Crystal & Case & Theory & Remark & ΔE$_{seg}$ from a substitutional site in bulk CuAl$_2$ (negative = attractive) [eV] \\
\hline
P_Cu at the (112)[1-10] symmetric tilt grain boundary in θ-CuAl$_2$ & substituted for Cu where the boundary is most open, one solute atom per 0.83 nm² of grain boundary & r2SCAN & not checked against measurements & -0.09 \\